Simulation summary

| compound | system | theory | remark | ground-state Bader charge of O [e] | Bader atomic charge q(O) in the core-hole final state, hole charge counted [e] |
|---|---|---|---|---|---|
| α-cristobalite SiO2(101) with 4.9 single silanols per nm² | surface O atom (bonded to H and Si, and to In of the adsorbate; donating an H bond to O; 0.1 Å below the adsorbate-free surface's top heavy atom) beside intact adsorbed InI3, coverage 0.61 per nm² | r2SCAN on r2SCAN+rVV10 geometries | - | -1.49 | -1.06 |
| hydroxylated monoclinic HfO2(001), with 7.6 bridging OH per nm² | surface O atom (bonded to 2 Hf, and to Hf of the adsorbate; 0.3 Å below the adsorbate-free surface's top heavy atom) beside intact adsorbed HfCl4, coverage 0.95 per nm² | r2SCAN on r2SCAN+rVV10 geometries | partly dissociated, with a bond stretched by over 18% | -1.28 | -0.78 |
| amorphous Al2O3 surface with OH at an areal density of 7.2 nm⁻² | surface O atom (bonded to H and Al, and to Hf of the adsorbate; donating an H bond to O; 0.6 Å below the adsorbate-free surface's top heavy atom) beside intact adsorbed Hf(MeCp)2Me(OMe), at a coverage of 0.45/nm² | r2SCAN on r2SCAN+rVV10 geometries | one small patch, and a learned potential made the glass; the surface is metastable, as it has a lower form; a bond of the surface opens | -1.43 | -0.86 |